Calculated properties

With RPBE on r²SCAN geometries, we obtain for Sn on Mo's site in amorphous MoN (mean over sites) (remark: not checked against measurements; a learned potential made the glass; only 2 sites gave a value; sites were chosen for an easy hop of the host's atom) a vacancy-assisted diffusion activation energy measured from the Mo self-diffusion value (difference of migration barriers, less the binding to the vacancy) of -1.67 eV.